Computed values

With DD-r2SCANH, we obtain for C5H5FBrN [P2_1/m, #11] a calculated smallest direct gap of 5.396 eV.
With r2SCAN, we obtain for Ti6CoS2 [P-62m, #189] (under +5.4% shear between [0001] and [1-100]) a calculated band gap of 0.00 eV.